Calculated properties

- Cd₁₀Hg₂SeSTe₁₀ [P1, no. 1]: DFT (LDA) (remark: doubtful: it includes the strain energy of another functional's geometry) energy of mixing ΔE_mix (reference states: Cd₅HgSeTe₅ and Cd₅HgSTe₅, both in space group Cm) -0.132 meV/atom